Simulation summary

When yttrium chromium selenide (YCrSe<sub>3</sub>) [Pnma] is calculated with r²SCAN, the bulk modulus is 68 GPa.
We ran r²SCAN on yttrium gold antimonide (YAu<sub>2</sub>Sb) [I4/mmm] and found that its mean Bader charge (Y) is 1.77 e, its mean Bader charge (Au) is -0.75 e and its mean Bader charge (Sb) is -0.27 e.